Calculated properties

[HSE06+D3(BJ)] RuInI₆ (space group C2), 2D form, thickness 1 layer: electron affinity (EA) = 5.21 eV
[SG4] SrZn₂As₂, (100)-oriented film, ≈8-Å-thick layer with the outermost As substituted by P, indices in the ordered crystal's lattice basis: electron affinity (EA) = 3.30 eV
[HSE06] SrSn5Te6 (space group C2/m), (010) surface, 20.2 Å film: electron affinity (EA) = 4.29 eV
[r²SCAN] BiSbTe2Se, neutral Se-on-Te antisite (site 1 of 4) in a sheet, 20-atom cell (remark: doubtful): electron affinity (EA) = 4.72 eV
[AM05] Sr₂GeO₄ (space group P2₁/m), (100)-oriented surface, 10.8 Å thick layer: electron affinity (EA) = 1.77 eV
[HSE06] Zn4SSe3 (space group P3m1), (11-20) surface, 5.9 Å film: electron affinity (EA) = 3.22 eV
[HISS] MgSiPAs (space group Cc), (010) surface, 12.4 Å film: electron affinity (EA) = 4.11 eV
[r2SCAN+SOC] FrZnAs (space group P6̄m2), (112̄0)-oriented surface, 4.2 Å thick layer: electron affinity (EA) = 1.41 eV
[sX-LDA] Ga2SSeTe (space group Cc), (010) surface, 6.9 Å film: electron affinity (EA) = 4.48 eV
[TASK] Mg₂Ta₂O₇ (space group P1̄), (010)-oriented surface, 15.4 Å thick layer: electron affinity (EA) = 1.73 eV
[HISS] Ag2HgGeS3Te (space group Cm), (010) surface, 4.0 Å film: electron affinity (EA) = 3.66 eV
[LDA] Sr3Si2As4 (space group C2/c), (001) surface, 9.3 Å film: electron affinity (EA) = 3.15 eV
[BLYP] Al3PAs2 (space group I-4m2), (100) surface, 7.9 Å film: electron affinity (EA) = 3.72 eV
[r2SCAN+D3(BJ)-ATM] La₂ScInO₆ (space group P2₁/c), (010)-oriented surface, 11.3 Å thick layer: electron affinity (EA) = 2.42 eV
[BLYP] Pb₂SnS₃ (space group Pmmn), (010)-oriented surface, 12.4 Å thick layer: electron affinity (EA) = 2.84 eV
[PBEsol] InAl₄P₅ (space group I4̄), (100)-oriented surface, 8.8 Å thick layer: electron affinity (EA) = 5.05 eV
[PBEsol] TlSbF₆ (space group C2/m), (100)-oriented surface, 11.4 Å thick layer: electron affinity (EA) = 4.40 eV
[PBEsol] MgCuP (space group P6₃mc), (112̄0)-oriented surface, 7.9 Å thick layer: electron affinity (EA) = 3.34 eV
[sX-LDA] Ag₂HgSI₂ (space group Cmc2₁), (100)-oriented surface, 20.3 Å thick layer: electron affinity (EA) = 4.52 eV
[PBEsol] LaS2 (space group Pnma), (100) surface, 8.0 Å film: electron affinity (EA) = 4.33 eV
[WC] TiO₂ (space group Pnma), (001)-oriented surface, 13.6 Å thick layer: electron affinity (EA) = 4.12 eV [measured: TiO2 (phase not stated): electron affinity 4.1 eV]
[HISS] RbCl₂F (space group Cm), (010)-oriented surface, 6.9 Å thick layer: electron affinity (EA) = 2.77 eV
[HSE06] RuNbO₄ (space group P4̄2₁m), (001)-oriented surface, 11.5 Å thick layer (remark: doubtful): electron affinity (EA) = 4.69 eV
[HSE06] K₂HF (space group R3̄m), (101̄0)-oriented surface, 6.7 Å thick layer: electron affinity (EA) = 1.29 eV